r²SCAN+rVV10 gives Ca(111) (Fm-3m) on K3As(10-10) (P6_3/mmc) (remark: this method failed a lab check: work of separation) a work of separation of 0.44 J m-2.

r²SCAN+rVV10 predicts that YB6(111) (Pm-3m) on HfSe2(0001) (P-3m1) (remark: this method failed a lab check: work of separation) has a work of separation of 0.40 J m-2.

r²SCAN+rVV10 gives Pm-3m ZrRh3(111) on P-3m1 Sb2Te(0001) a work of separation of 2.41 J m-2, a shortest film–substrate distance of 2.56 angstrom and a ΔΦ (film relative to the substrate) of 0.11 eV.

r²SCAN+rVV10 gives ScSe(100) (Fm-3m) on IrP3(100) (Im-3) (remark: this method failed a lab check: work of separation) a work of separation of 2.25 J m-2.

r²SCAN+rVV10 gives the Ir(111)/V2O5(001) interface (remark: this method failed a lab check: a work of adhesion's change between two substrates) a work of separation of 0.80 J m-2, a metal–substrate work of adhesion Wa (not exceeding 2σ_metal) of 0.80 J m-2 and an equilibrium contact angle of 136 degrees.

r²SCAN+rVV10 predicts that P4mm PbTiO3(100) on Pm-3m BaZrO3(110) has a work of separation of 2.10 J m-2, a shortest film–substrate distance of 1.84 angstrom and an interfacial dipole of -0.28 eV.

r²SCAN+rVV10 gives the Pd(001)/B-terminated Mo2B(001) interface a work of separation of 4.51 J m-2, a metal–substrate work of adhesion Wa (not exceeding 2σ_metal) of 4.20 J m-2, an equilibrium contact angle of 0 degrees and an interface spacing of 1.27 angstrom.

r²SCAN+rVV10 predicts that Pnnm PtO2(010) on I41/amd HfSiO4(101) has a work of separation of 1.57 J m-2, a shortest film–substrate distance of 2.09 angstrom and an interfacial dipole of 2.85 eV.

r²SCAN+rVV10 gives TiW(110) (Fd-3m) [bcc (110)] on BeSe(110) (F-43m) (remark: this method failed a lab check: work of separation) a work of separation of 1.98 J m-2.

r²SCAN+rVV10 gives I4/m Zr5Te4(110) on Cmcm ZrGe2(001) a work of separation of 1.71 J m-2, a shortest film–substrate distance of 2.74 angstrom and a ΔΦ (film relative to the substrate) of -0.73 eV.

r²SCAN+rVV10 predicts that the Pd(111)/ZnGa2O4(001) interface (remark: this method failed a lab check: a work of adhesion's change between two substrates) has a work of separation of 1.39 J m-2, a metal–substrate work of adhesion Wa (not exceeding 2σ_metal) of 1.39 J m-2 and an equilibrium contact angle of 105 degrees.

r²SCAN+rVV10 predicts that Sr3BiN(100) (Pm-3m) on MgTi2O5(110) (Cmcm) has a work of separation of 1.84 J m-2, a shortest film–substrate distance of 1.75 angstrom and an interfacial dipole of -1.58 eV.

r²SCAN+rVV10 predicts that Ba4Sb2O(001) (I4/mmm) on Zr3GeO8(001) (I-42m) has a work of separation of 0.69 J m-2, a shortest film–substrate distance of 2.72 angstrom and an interfacial dipole of -0.67 eV.

r²SCAN+rVV10 predicts that ZnSe2(100) (Pa-3) on LaOF(001) (P4/nmm) has a work of separation of 0.80 J m-2, a shortest film–substrate distance of 2.07 angstrom and an interfacial dipole of 0.00 eV.

r²SCAN+rVV10 predicts that the TiAl(101)/S-terminated Ti2SC(0001) interface has a work of separation of 2.90 J m-2, a metal–substrate work of adhesion Wa (not exceeding 2σ_metal) of 2.90 J m-2, an equilibrium contact angle of 65 degrees and an interface spacing of 1.90 angstrom.

r²SCAN+rVV10 gives Rh2O3(100) (Pbcn) on Y3TaO7(010) (C222_1) a work of separation of 1.42 J m-2, a shortest film–substrate distance of 1.94 angstrom and an interfacial dipole of -0.66 eV.